crystal  symmetry  case  theory  result
Sn(SCN)F  Pnma, no. 62  interstitial aluminum  the study of a defect (r²SCAN+rVV10, against HSE06's band edges)  defect formation energy for a midgap Fermi level, minimized over the allowed atomic chemical potentials 5.74 eV; energy to form the interstitial from its elemental reservoir at a mid-gap Fermi level 0.30 eV
SrAuAl4Ge2  P4/mmm, no. 123  -  r²SCAN  formation energy per atom -0.4 eV/atom
Hf6PtBi2  P-62m  -  r²SCAN  rigidity modulus 62 GPa; tensile modulus 160 GPa
InIr2O6  P21/m  interstitial Ni  r²SCAN  volume occupied by a single inserted Ni atom 7.8 Å^3; net spin moment change of the simulation cell after inserting one nickel atom 3.18 μ_B
Mg8Tl  C2/m  -  r²SCAN  theoretical energy band gap 0.0 eV
Ta5Si3N  P6_3/mcm, no. 193  (10-10) surface plane  GGA-PBEsol  surface formation energy 2.6 J m⁻²
Ag2CdSiSe2S2  C2, no. 5  (1 0 1) surface plane  r²SCAN  surface formation energy 0.4 J m⁻²
Sc8OsIn23  P4/mmm, no. 123  -  r²SCAN  B_0 71 GPa